Computed values

Crystal; Symmetry; Method; Atomic volume [Å^3/atom]
Mg3SSeTe; No. 44; DFT (PBEsol); 27.0